Computed values

Calculations on the point defect As_i in Si with DFT-HSE06 (remark: a lower state may be missing; this method missed its lab check on levels) yield a full width at half maximum of the emission band at room temperature for electron capture at charge +1 of 0.24 eV.